DFT results

## Ti(NH2)F3(a) → Ti(NH)F3(a) + H(a) on TiN(100)-N/Ti
RPBE//rev-vdW-DF2 results
remark: this method puts whole depositions too far uphill
energy change of the surface reaction, each species adsorbed on its own: 0.90 eV

## H-terminated Si(111) (one H per surface Si atom), etch step (*Si)GeI3 → *SiI + GeI2(g) (GeI2 leaving), 1.15 nm² surface cell
HSE06-D3(BJ)//r2SCAN+rVV10 results
remark: r2SCAN+rVV10 missed its lab check on barriers
kinetic barrier: 1.06 eV